Task: estimate the rev-vdW-DF2 result for the tetragonal MoSi2(110) surface (Mo/Si-terminated) containing one Hf-on-Si point defect at a depth of 2.3 Å.
Answer: Δz of Hf from the topmost clean-surface atoms (positive outward) -2.13 Å, off-centre displacement of the hafnium atom 0.15 Å, d_min(Hf–Mo) 2.65 Å, d_min(Hf–Si) 2.68 Å, AIM atomic charge q_Hf 1.22 e and Δr_max (host atoms) 0.32 Å